With r2SCAN+rVV10, we obtain for Ti2Nb7WSe14S2 in P-6m2 (remark: the magnetic order is undecided) a net magnetic moment μ of 0.06 μ_B/atom. With r2SCAN, we obtain for CuGaO3 in Ibca a formation energy of -1.28 eV atom⁻¹.